Computed values

When the reaction Al(Me2amd)2* + F* → Al vacancy + AlF(Me2amd)2(g) (Me2amd = N,N'-dimethylacetamidinate) at a top Al atom (originally bonded to 2 O and 2 F) on F-covered amorphous Al2O3 (7.2 F atoms/nm²) (A = 1.11 nm² per surface cell) is calculated with ωB97M-V//r2SCAN+rVV10 (remark: not checked against measurements; crowded by its periodic images; one patch of a glass that a learned potential made; the surface is metastable, as it has a lower form), the desorption energy (E_des) of the etch product is 3.21 eV.